Calculated properties

Task: estimate the HSE06 ΔSCF on r²SCAN+rVV10 geometries result for a Cl atom (in ClHHfO; bonded to Hf) of the adsorbed product of the step (O)2HfCl2* + H2O → (O)2HfCl(OH)* + HCl (earlier: HfCl4 binds at O-H and loses Cl as HCl, then the grafted group loses Cl as HCl to another O-H) on hydroxyl-covered monoclinic HfO2(-111) with OH densities of 2.3 nm⁻² (terminal) and 2.3 nm⁻² (bridging) (adsorbed at a surface density of 0.76 × 10¹⁴ per cm²) (remark: its lab check passed, but had no case like this; the product may have lower forms).
Answer: Cl 2p3/2 BE (vs. E_vac of the adsorbate-free surface, one-point calibration to experiment) 204.38 eV

Task: estimate the RPBE ΔSCF on r²SCAN+rVV10 geometries result for a Cl atom (bonded to 3 Rh of the surface) of reacted ClF3 (split into Cl (on Rh) and 3 × F (on Rh)) on clean Rh(111) (adsorbed at a surface density of 1.01 × 10¹⁴ per cm²) (remark: its lab check passed, but had no case like this; other products may be lower).
Answer: Cl 2p3/2 binding energy (referenced to the Fermi level, calibrated to one measured line) 198.67 eV